Simulation summary

We ran r2SCAN+rVV10 on the reaction SiH4(g) + Cl* → SiH3* + HCl(g) (exchange with a surface group; the two bonds swap partners) at a surface Si atom on Cl-covered Si(110) (1.25 nm² cell) (remark: includes the strain of a crowded layer) and found that its transition-state interatomic distance of the Si–Si bond made in the reaction is 2.69 Å, its TS distance between the H and Cl atoms that become bonded is 1.52 Å, its TS bond length of the Si–H bond that is cleaved is 1.88 Å, its TS bond length of the Si–Cl bond that is cleaved is 3.10 Å and its lower bound on the imaginary mode frequency at the first-order saddle point is 280 cm⁻¹.